Computed values

cubic AlMn4Nb (F-43m) by WC -> density of electronic states g(E) within roughly 0.2 eV on either side of the Fermi level 1.233 states/eV per atom, spin polarization near the Fermi level 52.11 %, largest single-site spin moment (m_max) 1.258 μB
tetragonal Hg2AgBS4 (I-4) by DFT (r2SCAN) (remark: without LO-TO splitting) -> highest phonon wavenumber at q = 0 (without LO–TO splitting) 596 cm^-1
Ti (P6/mmm) by HSEsol -> density of electronic states g(E) within roughly 0.2 eV on either side of the Fermi level 0.446 states/eV per atom, average vF 2.230 10⁵ m/s
weberite-type TaLa3O7, [010] axis strained uniaxially by -2% by PET-MAD-S 1.6+D3(BJ) (machine-learned potential) -> strain energy 2.394 meV per atom, applied uniaxial stress (σ > 0 for tension) -2.615 GPa
tetragonal BeGeP2 (I-42d) by hybrid DFT (HSE06) -> formation energy from the elements -0.3 eV per atom
orthorhombic PdCaO3 (Cmcm) by DFT (r2SCAN) -> electron effective mass m* 1.04 m₀
monoclinic Sc3Na2KSe6 (Cm) by DFT-LDA (remark: doubtful) -> electron effective mass m* 0.73 m₀
hexagonal RhAs (P63/mmc), same cell size and shape as RhSb by HISS -> density of electronic states g(E) within roughly 0.2 eV on either side of the Fermi level 0.512 states/eV per atom, average vF 7.287 10⁵ m/s
cubic AgPd (Fd-3m) by HSE12 (remark: doubtful) -> density of electronic states g(E) within roughly 0.2 eV on either side of the Fermi level 0.249 states/eV per atom
orthorhombic Bi2ZrHfS2 (Imm2) by PET-MAD-S 1.6 (machine-learned potential) -> mean atomic volume 24 Å³ per atom
Sc3ZnAl3Si2 (P-62m) by DFT (PBEsol) (remark: without LO-TO splitting) -> highest phonon wavenumber at q = 0 (without LO–TO splitting) 347 cm^-1
orthorhombic MoW2Ta (Immm), at 8 gigapascals by TM -> calculated Eg 0.0 eV
trigonal CdScCsCl6 (P312) by GW (G0W0@r²SCAN) -> calculated Eg 7.0 eV
BaBeSbH (P3m1) by PET-OMat-S (machine-learned potential) -> mean atomic volume 22 Å³ per atom
trigonal K2RbI3 (P-3m1) by vdW-DF -> calculated minimum direct band gap 3.894 eV
rhombohedral Zn3MgSe3Te (R3m) by PET-MAD-S 1.6 (machine-learned potential) -> single-crystal elastic constant C44 20.33 GPa, Poisson's ratio from the Hill-averaged bulk and shear moduli 0.300, polycrystalline longitudinal sound velocity 4.193 km s⁻¹, transverse sound velocity vt of the polycrystalline aggregate 2.241 km s⁻¹, Debye temperature from elastic constants 254.6 K
hexagonal InCu6Cd (P-6m2) by DFT-LDA -> calculated Eg 0.0 eV
tetragonal PtRh2LaB (P4/mmm) by PET-OMat-S (machine-learned potential) -> single-crystal elastic constant C44 32.77 GPa, Poisson's ratio from the Hill-averaged bulk and shear moduli 0.358, polycrystalline longitudinal sound velocity 4.543 km s⁻¹, transverse sound velocity vt of the polycrystalline aggregate 2.135 km s⁻¹, Debye temperature from elastic constants 283.4 K
tetragonal InNiAu2 (I4/mmm), same cell size and shape as Au2AgIn by rMS-RPBEl -> density of electronic states g(E) within roughly 0.2 eV on either side of the Fermi level 0.551 states/eV per atom, average vF 7.093 10⁵ m/s, largest single-site spin moment (m_max) 0.000 μB
Cu3VS2Te2 (Cmm2) by LDA+U (remark: doubtful) -> electron effective mass m* 1.59 m₀
cubic TaAlPb2O6 (Fm-3m) by DFT (PBEsol) -> mean atomic volume 12 Å³ per atom
orthorhombic IrV, [100] axis strained uniaxially by -0.5% by PBEsol+SOC (remark: doubtful: the average over energy may be far from the value at the Fermi level itself, and can even change the other way) -> density of electronic states g(E) within roughly 0.2 eV on either side of the Fermi level 0.678 states/eV per atom
cubic NiMo3 (Pm-3n) by EAM (force field) (remark: without LO-TO splitting) -> highest phonon wavenumber at q = 0 (without LO–TO splitting) 357 cm^-1
monoclinic NiCuGe3O8 (Cm) by DFT (r2SCAN) -> lowest Γ-point phonon frequency excluding acoustic modes (imaginary reported as negative) 158.2 cm^-1
orthorhombic ordered Sn1.5Ge0.5C (Imm2) by DFT (PBEsol) -> formation energy from the elements 0.7 eV per atom
trigonal ordered Sn0.375Ge0.25Si0.375 (P3m1), at 2 gigapascals by DFT (PBEsol) -> density of electronic states g(E) within roughly 0.2 eV on either side of the Fermi level 0.190 states/eV per atom
monoclinic In4Y3LaS12 (Pm) by DFT (r2SCAN) -> harmonic average of the effective mass of holes over crystal directions 0.635 m₀, max. Γ phonon freq. (computed cell) 328.6 cm^-1
BeCd2Se3 (P3m1) by DFT (PBEsol) (remark: doubtful: two programs disagree under PBEsol) -> lattice thermal conductivity κL along c at 300 K 2.473 W/(m K)
rhombohedral Al4TeSeS2 (R3m), at 1 gigapascals by HSE06+D3(BJ) -> calculated Eg 0.9 eV
TiRu4Zn2Ge (P4/mmm) by AM05 -> mean atomic volume 13 Å³ per atom
cubic PtAg3Yb4Sb4 (P-43m) by optB86b-vdW (remark: doubtful: it includes the strain energy of another functional's geometry) -> alloy formation enthalpy from the F-43m parent compounds YbPtSb and YbAgSb 2.714 meV per atom
tetragonal Hf2Ca3O7 (I4/mmm) by DFT (PBEsol) -> harmonic average of the effective mass of holes over crystal directions 1.369 m₀